When C on Si's site next to P on Si's site in 4H-SiC (space group P63mc) (4H polytype, charge 0, spin 1/2, on the quasi-cubic site of Si and the quasi-cubic site of Si, about C1 symmetry, nucleus: Si with 4 C at 1.88 to 1.89 Å, 2.67 Å from the atom with the most spin) is calculated with DD-PBE0 on HSE06 geometries (remark: this charge is never the stable one; the isotropic part lacks core polarization), the isotropic ²⁹Si hyperfine parameter A$_{iso}$ is -64.6 MHz and the A$_{dip}$(²⁹Si) (A∥ = A$_{iso}$ + 2A_dip) is -3.19 MHz. We ran DD-PBE0 on HSE06 geometries on B on Si's site next to interstitial K in alpha-quartz SiO2 (space group P3221) (charge +1, spin 1/2, about C1 symmetry, nucleus: Si with 4 O at 1.60 to 1.62 Å, 3.78 Å from the atom with the most spin) (remark: the isotropic part lacks core polarization) and found that its isotropic ²⁹Si hyperfine parameter A$_{iso}$ is 1.77 MHz and its A$_{dip}$(²⁹Si) (A∥ = A$_{iso}$ + 2A_dip) is -0.32 MHz. We ran PBEsol on HSE06 geometries on the Cr–Zn complex (Cr$_\text{i}$–Zn$_\text{Si}$) in Si (charge +1, spin 3/2, about C3v symmetry, nucleus: Si with 4 Si at 2.35 to 2.37 Å, 6.03 Å from the atom with the most spin, mean of 6 alike) (remark: may be spin-contaminated; the isotropic part lacks core polarization) and found that its isotropic ²⁹Si hyperfine parameter A$_{iso}$ is 1.04 MHz and its A$_{dip}$(²⁹Si) (A∥ = A$_{iso}$ + 2A_dip) is 0.53 MHz. When the Ti–Si complex (Ti$_\text{Si}$–Si$_\text{N}$) in β-Si$_3$N$_4$ (charge +3, spin 1, on the N site with 3 Si at a mean 1.74 Å, about Cs symmetry, nucleus: Si with 4 N at 1.67 to 1.88 Å and 1 Si at 2.50 Å, 2.95 Å from the atom with the most spin) is calculated with HSE (remark: the isotropic part lacks core polarization), the isotropic ²⁹Si hyperfine parameter A$_{iso}$ is -3.76 MHz and the A$_{dip}$(²⁹Si) (A∥ = A$_{iso}$ + 2A_dip) is -0.42 MHz. We ran DD-PBE0 on HSE06 geometries on Ag incorporated on the Si sublattice in zinc-blende SiGe (an ordered alloy, charge -1, spin 1, about C3v symmetry, nucleus: Si with 4 Ge at 2.37 to 2.41 Å, 3.9 Å from the atom with the most spin, mean of 3 alike) (remark: the ground state is unsure; the isotropic part lacks core polarization) and found that its isotropic ²⁹Si hyperfine parameter A$_{iso}$ is -4.79 MHz and its A$_{dip}$(²⁹Si) (A∥ = A$_{iso}$ + 2A_dip) is -1.11 MHz. When Bi incorporated on the Si sublattice in Si$_2$N$_2$O (space group Cmc2$_1$) (charge 0, spin 1/2, about C1 symmetry, nucleus: Si with 1 O at 1.63 Å and 3 N at 1.68 to 1.72 Å, 4.67 Å from the atom with the most spin) is calculated with HSE (remark: the isotropic part lacks core polarization), the isotropic ²⁹Si hyperfine parameter A$_{iso}$ is 9.28 MHz and the A$_{dip}$(²⁹Si) (A∥ = A$_{iso}$ + 2A_dip) is -0.66 MHz.